Ac2CuO4 [I4/mmm] by r2SCAN -> E_form -2.79 eV atom⁻¹
caesium hexachlorotantalate [C2/c] by r2SCAN -> E_form -1.85 eV atom⁻¹ [expt.: CsTaCl6 (phase not stated): formation enthalpy -1410 kJ/mol (single crystal, 298 K)]
Tl2BaCl4 [P4/mmm] by r2SCAN+rVV10 -> E_form -1.94 eV atom⁻¹
cubic monocalcium silicate perovskite by r2SCAN -> E_form -3.08 eV atom⁻¹ [expt.: CaSiO3 (pseudo-wollastonite): formation enthalpy -377.4 kcal/mol, or -3.273 eV/atom]